Computed values

Within hybrid DFT (HSE06), a F<sub>i</sub>-Zn<sub>Si</sub> pair in diamond cubic elemental silicon (charge +1, spin 1, about Cs symmetry) (remark: the ground state is unsure; not fully relaxed; sensitive to the k-mesh) is found to have a spin population summed over all F atoms of 0.03 electrons, a spin population summed over all Si atoms of 1.73 electrons and a spin population summed over all Zn atoms of 0.24 electrons. Within DD-PBE0 on HSE06 geometries, F on O's site next to N on O's site in bixbyite In2O3 [Ia-3] (charge +1, spin 1/2, about C1 symmetry) is found to have a spin population summed over all F atoms of 0.01 electrons, a spin population summed over all In atoms of 0.00 electrons, a spin population summed over all N atoms of 0.86 electrons and a spin population summed over all O atoms of 0.13 electrons. A N<sub>O</sub>-F<sub>O</sub> pair in monoclinic hafnium dioxide [P2<sub>1</sub>/c] (charge +1, spin 1/2, on the O site with 3 Hf at a mean 2.08 Å and the O site with 3 Hf at a mean 2.08 Å, about C1 symmetry) was studied in r²SCAN on HSE06 geometries (remark: this charge is never the stable one), where its spin population summed over all F atoms equals 0.01 electrons, its spin population summed over all Hf atoms equals 0.00 electrons, its spin population summed over all N atoms equals 0.83 electrons and its spin population summed over all O atoms equals 0.17 electrons. A F<sub>i</sub>-P<sub>N</sub> pair in hexagonal gallium(III) nitride (charge 0, spin 1/2, about Cs symmetry) was studied in DD-PBE0 on HSE06 geometries (remark: this charge is never the stable one), where its spin population summed over all F atoms equals 0.13 electrons, its spin population summed over all Ga atoms equals 0.20 electrons, its spin population summed over all N atoms equals 0.28 electrons and its spin population summed over all P atoms equals 0.39 electrons. Within PBEsol on HSE06 geometries, a V<sub>O</sub>-F<sub>O</sub> pair in low quartz (silicon dioxide) (charge 0, spin 1/2, about C1 symmetry) is found to have a spin population summed over all F atoms of 0.01 electrons, a spin population summed over all O atoms of 0.28 electrons and a spin population summed over all Si atoms of 0.70 electrons. A V<sub>N</sub>-F<sub>O</sub> pair in Si<sub>2</sub>N<sub>2</sub>O (disilicon dinitride oxide) [Cmc2<sub>1</sub>] (charge -1, spin 1/2, about C1 symmetry) was studied in r²SCAN on HSE06 geometries, where its spin population summed over all F atoms equals 0.02 electrons, its spin population summed over all N atoms equals 0.20 electrons, its spin population summed over all O atoms equals 0.04 electrons and its spin population summed over all Si atoms equals 0.74 electrons. A N<sub>O</sub>-F<sub>O</sub> pair in InGaZnO<sub>4</sub> (indium gallium zinc oxide) [P2/m] (Ga and Zn ordered in rows, charge +1, spin 1/2, on the O site with 2 Ga and 2 Zn at a mean 2.03 Å and the O site with 3 In and 1 Zn at a mean 2.12 Å, about Cs symmetry) was studied in r²SCAN on HSE06 geometries, where its spin population summed over all F atoms equals 0.01 electrons, its spin population summed over all Ga atoms equals -0.02 electrons, its spin population summed over all In atoms equals 0.00 electrons, its spin population summed over all N atoms equals 0.83 electrons, its spin population summed over all O atoms equals 0.15 electrons and its spin population summed over all Zn atoms equals 0.03 electrons. F on O's site next to interstitial H in HfZrO4 [Pc] (polar orthorhombic phase, Hf and Zr in alternate (001) planes, charge +1, spin 1/2, on the O site with 1 Hf and 2 Zr at a mean 2.11 Å, about C1 symmetry) was studied in DD-PBE0 on HSE06 geometries (remark: this charge is never the stable one), where its spin population summed over all F atoms equals 0.02 electrons, its spin population summed over all H atoms equals 0.00 electrons, its spin population summed over all Hf atoms equals 0.14 electrons, its spin population summed over all O atoms equals 0.29 electrons and its spin population summed over all Zr atoms equals 0.56 electrons.